Computed values

compound, space group, method, remark, net magnetic moment μ [μ_B/atom]
NaGe30MoTe32, No. 160, r2SCAN+rVV10, the magnetic order is undecided, 0.05
Y2Si4N7, No. 1, r2SCAN, -, 0.00
Y8AuSc7O16(O2)8, Cm, r2SCAN, -, 0.00
Pb3In2Te3I2, No. 63, r2SCAN, -, 0.00
Nb31C32, Pm-3m, PBEsol, -, 0.00
W2Sb, P4/nmm, r2SCAN, -, 0.00
Ra3BiI3, No. 221, r2SCAN+rVV10, -, 0.00
Zr7Sn16TcO47F, No. 8, PBE0, the magnetic order is undecided, 0.06
BPO4NH3, No. 1, r2SCAN+D4, -, 0.00
yttrium(III) selenide, No. 164, r2SCAN+rVV10, -, 0.00
MgRhAl, No. 107, PBEsol, -, 0.00
MgFeIr2, No. 123, r2SCAN, -, 0.00
NbMoO4, No. 109, r2SCAN, -, 0.00
GeSbBr, No. 164, r2SCAN+D4, -, 0.00
Mg11Zn4ScS16, No. 139, r2SCAN, -, 0.00
YPt, No. 194, r2SCAN, -, 0.00
zinc titanium nitride, No. 156, r2SCAN, -, 0.00
Mg2Ti2N, No. 164, r2SCAN, -, 0.00
Pt2Te, No. 194, r2SCAN, -, 0.00
La3Bi5O12, No. 2, r2SCANh, -, 0.00
Cd2GeTe4, No. 111, r2SCAN+rVV10, -, 0.00
AgBeGaTe3, Cc, r2SCAN+rVV10, -, 0.00
Cs5Rb10Cu15SbO4(AsO4)9, No. 8, r2SCAN, -, 0.00
alpha-lead(II) oxide, -, HSE06+D3, -, 0.00